WTlOBr₄ (C2/m) / vdW-DF3-opt2 / atomic volume 26.0 A^3/atom
MgZrAuAg (F4̄3m) / EAM (force field) (remark: without LO-TO splitting) / highest-frequency Γ mode without LO–TO splitting 274 cm⁻¹
CoZn5 (R32) / PBEsol+DMFT / largest paramagnetic-state d-shell local moment at long times 0.223 μ_B / largest instantaneous d-shell magnetic moment 1.308 μ_B / m*/m_band 1.341
CuAgCdSnSTe3 (P1) / PET-OMat-S (machine-learned potential) / bulk elastic modulus 43 GPa
Be4TeSe3 (Amm2) / r2SCAN+D3(BJ) / relative permittivity εr (electronic contribution, averaged over directions) 5.734 / long-wavelength refractive index n∞ averaged over polarisation directions 2.395
Sn₆SiC (P3m1) / PET-OMAD-S (machine-learned potential) / bulk elastic modulus 53 GPa
CsMg₄PAs₂ (P4/mmm), at 4.5 GPa / HISS / calculated min. direct gap 1.838 eV
CoPt3 (Pm-3m) / r2SCAN+rVV10 (remark: doubtful: the run may have ended in a false, metastable or unconverged electronic or spin state) / electronic DOS in a window of about ±0.2 eV centered on the Fermi energy 1.363 states/eV per atom / mean magnitude of the group velocity on the Fermi surface 3.086 10⁵ m/s / spin polarization near the Fermi level -53.74 % / largest local spin magnetic moment μ_spin 2.245 μ_B [experiment: ordered moment 1.64 μB (L1_2 ordered, for Co, bulk, chemically ordered, polarized neutron scattering)]
Mg₂Sc₂S₂Se₃ (P3̄m1), on the lattice of Mg2Ga2S2Se3 / r2SCAN+D3(BJ)-ATM / calculated Eg 1.35 eV
MgAu₂ZnAl (P3m1) / DFT (r2SCAN) / minimum optical phonon frequency ω_min at the Γ point (imaginary modes negative) 71.59 cm⁻¹
Si₂SSe₃ (C2) / DFT-LDA / mh* (harmonic average over directions) 0.817 m0
Ru₂CuAl₃ (P3m1), on the lattice of Ag2CuAl3 / DFT (r2SCAN) / phonon-induced electrical resistivity parallel to the basal plane at 300 K 72.05 μΩ-cm / phonon-limited electrical resistivity ρc at 300 K 447.1 μΩ-cm / EPC constant λ 1.102 / electron mean free path at 300 K 2.348 nm